Calculated properties

Task: estimate the r²SCAN result for a Zn atom (bonded to 4 O; 2.31 Å from the defect) at an O vacancy holding two H (charge +2; as one H on metal and a hydroxyl; the missing O was bonded to 3 In and 1 Zn; nearest metals Zn at 1.9 Å, In at 2.0 Å, In at 2.3 Å, In at 2.9 Å and Zn at 3.7 Å) in amorphous In-Ga-Zn oxide (In:Ga:Zn = 1:1:2) (remark: such values missed their lab check; a learned potential made the glass).
Answer: quadrupole coupling C_Q of ⁶⁷Zn -16.4 MHz and field-gradient asymmetry η 0.51

Task: estimate the r²SCAN result for a Zn atom (neighbours O at 1.92, 1.98 and 2.14 Å; H at 1.64 Å; nearest metal Zn at 2.72 Å; 1.64 Å from the defect) at an O vacancy holding one H (charge -1; as H on metal; the missing O was bonded to 2 In, 1 Ga and 1 Zn; nearest metals In at 1.6 Å, In at 2.0 Å, Zn at 2.2 Å, Ga at 3.3 Å and Ga at 3.4 Å) in glassy InGaZnO<sub>4</sub> (remark: such values missed their lab check; a learned potential made the glass; metals trap two of the electrons, and in HSE06 such forms are almost never as stable as charge +1; the sign means little, as η is near 1).
Answer: quadrupole coupling C_Q of ⁶⁷Zn 22.5 MHz and field-gradient asymmetry η 0.95

Q: What does r²SCAN give for a Zn atom (bonded to 4 O; to 5 O without the defect; 2.37 Å from the defect) at an O vacancy holding one H (charge -1; as H on metal; the missing O was bonded to 1 In, 1 Ga and 2 Zn; nearest metals Zn at 1.6 Å, In at 1.6 Å, Zn at 2.1 Å, Zn at 2.4 Å and Ga at 2.9 Å) in amorphous 1:1:4 indium-gallium-zinc oxide (remark: such values missed their lab check; a learned potential made the glass; it may ionize in a larger cell; metals trap two of the electrons, and in HSE06 such forms are almost never as stable as charge +1)?
A: The quadrupole coupling C_Q of ⁶⁷Zn is 20.3 MHz and the field-gradient asymmetry η is 0.58.

Q: What does LAK on r2SCAN geometries give for a Zn atom (bonded to 4 O; 3.96 Å from the defect) at an O vacancy (charge 0; the missing O was bonded to 1 In, 1 Ga and 1 Zn; nearest metals Ga at 1.5 Å, Zn at 1.7 Å, In at 2.4 Å, Zn at 3.2 Å and In at 3.7 Å) in amorphous In-Ga-Zn oxide (In:Ga:Zn = 5:1:6) (remark: such values missed their lab check; a learned potential made the glass)?
A: The quadrupole coupling C_Q of ⁶⁷Zn is -19.4 MHz.

Task: estimate the HSE06 on r2SCAN geometries result for a Zn atom (with a share of the trapped electrons; neighbours O at 1.95, 1.99 and 2.11 Å; nearest metal Ga at 2.34 Å; 3.88 Å from the defect) at interstitial H (charge -1; as a hydroxyl; nearest metals Zn at 2.3 Å, Zn at 2.4 Å, Ga at 2.5 Å, Ga at 2.6 Å and In at 2.6 Å) in amorphous In-Ga-Zn oxide (In:Ga:Zn = 3:1:1) (remark: such values missed their lab check; a learned potential made the glass; it may ionize in a larger cell; metals trap two of the electrons, and in HSE06 such forms are almost never as stable as charge +1).
Answer: quadrupole coupling C_Q of ⁶⁷Zn 22.2 MHz and field-gradient asymmetry η 0.83

Q: What does r²SCAN give for a Zn atom (bonded to 4 O; 3.27 Å from the defect) at interstitial H (charge +1; as a hydroxyl; nearest metals Zn at 2.5 Å, Zn at 2.7 Å, In at 2.7 Å, Zn at 2.7 Å and Ga at 2.8 Å) in amorphous 1:3:6 indium-gallium-zinc oxide (remark: such values missed their lab check; a learned potential made the glass; includes a lasting rearrangement of the glass)?
A: The quadrupole coupling C_Q of ⁶⁷Zn is -17.0 MHz and the field-gradient asymmetry η is 0.59.

Q: What does r²SCAN give for a Zn atom (bonded to 4 O; 3.58 Å from the defect) at an O vacancy holding one H (charge +1; as H on metal; the missing O was bonded to 3 In and 1 Zn; nearest metals Zn at 1.8 Å, In at 2.2 Å, In at 2.4 Å, In at 2.6 Å and In at 3.2 Å) in amorphous 2:1:2 indium-gallium-zinc oxide (remark: such values missed their lab check; a learned potential made the glass)?
A: The quadrupole coupling C_Q of ⁶⁷Zn is -26.5 MHz and the field-gradient asymmetry η is 0.67.

Q: What does r²SCAN give for a Zn atom (neighbours O at 1.94, 2.00 and 2.09 Å; H at 1.54 Å; nearest metal Ga at 3.03 Å; 1.54 Å from the defect) at interstitial H (charge -1; as H on metal; nearest metals Zn at 1.5 Å, Ga at 2.1 Å, In at 2.6 Å, In at 3.2 Å and Ga at 3.5 Å) in amorphous 2:1:1 indium-gallium-zinc oxide (remark: such values missed their lab check; a learned potential made the glass; usually not the lowest form at this charge)?
A: The quadrupole coupling C_Q of ⁶⁷Zn is 31.1 MHz and the field-gradient asymmetry η is 0.78.

Task: estimate the LAK on r2SCAN geometries result for a Zn atom (bonded to 4 O and 1 H; to 5 O without the defect; 1.72 Å from the defect) at an O vacancy holding two H (charge 0; as two H on metals; the missing O was bonded to 2 In and 2 Zn; nearest metals Zn at 1.9 Å, Zn at 2.3 Å, In at 2.4 Å, In at 2.6 Å and Zn at 2.7 Å) in amorphous In-Zn-O with In:Zn = 1:3 (remark: such values missed their lab check; a learned potential made the glass; includes a lasting rearrangement of the glass).
Answer: quadrupole coupling C_Q of ⁶⁷Zn 14.2 MHz

Task: estimate the LAK on r2SCAN geometries result for a Zn atom (bonded to 4 O; 3.74 Å from the defect) at interstitial H (charge -1; as a hydroxyl; nearest metals In at 2.4 Å, In at 2.5 Å, Ga at 2.9 Å, Ga at 2.9 Å and In at 3.1 Å) in amorphous 4:2:3 indium-gallium-zinc oxide (remark: such values missed their lab check; a learned potential made the glass; it may ionize in a larger cell; metals trap two of the electrons, and in HSE06 such forms are almost never as stable as charge +1; includes a lasting rearrangement of the glass).
Answer: quadrupole coupling C_Q of ⁶⁷Zn -23.9 MHz

Q: What does r²SCAN give for a Zn atom (bonded to 4 O; 3.95 Å from the defect) at an O vacancy holding two H (charge 0; as two H on metals; the missing O was bonded to 1 Ga and 3 Zn; nearest metals Zn at 1.6 Å, Ga at 1.9 Å, Zn at 1.9 Å, Zn at 3.0 Å and Zn at 3.2 Å) in amorphous Ga-Zn-O with Ga:Zn = 1:2 (remark: such values missed their lab check; a learned potential made the glass)?
A: The quadrupole coupling C_Q of ⁶⁷Zn is 23.6 MHz and the field-gradient asymmetry η is 0.69.

Task: estimate the LAK on r2SCAN geometries result for a Zn atom (bonded to 4 O; 2.67 Å from the defect) at interstitial H (charge -1; as H on metal; nearest metals Zn at 1.6 Å, In at 2.1 Å, Zn at 2.6 Å, Zn at 2.7 Å and Zn at 3.1 Å) in amorphous 3:1:2 indium-gallium-zinc oxide (remark: such values missed their lab check; a learned potential made the glass; usually not the lowest form at this charge).
Answer: quadrupole coupling C_Q of ⁶⁷Zn 34.5 MHz

Q: What does r²SCAN give for a Zn atom (neighbours O at 1.98, 2.07 and 2.14 Å; H at 1.86 Å; nearest metal Ga at 2.50 Å; 1.41 Å from the defect) at an O vacancy holding one H (charge -1; as H on metal; the missing O was bonded to 1 In, 1 Ga and 2 Zn; nearest metals Zn at 1.4 Å, Ga at 1.6 Å, Zn at 2.3 Å, In at 2.4 Å and Ga at 3.4 Å) in amorphous 1:3:2 indium-gallium-zinc oxide (remark: such values missed their lab check; a learned potential made the glass; it may ionize in a larger cell; metals trap two of the electrons, and in HSE06 such forms are almost never as stable as charge +1; the sign means little, as η is near 1)?
A: The quadrupole coupling C_Q of ⁶⁷Zn is 11.2 MHz and the field-gradient asymmetry η is 0.92.

Q: What does r²SCAN give for a Zn atom (bonded to 4 O at 1.93 to 2.09 Å) in amorphous Ga-Zn oxide (Ga:Zn = 2:1) (defect-free, quenched sample 2) (remark: such values missed their lab check; a learned potential made the glass)?
A: The quadrupole coupling C_Q of ⁶⁷Zn is 51.5 MHz and the field-gradient asymmetry η is 0.13.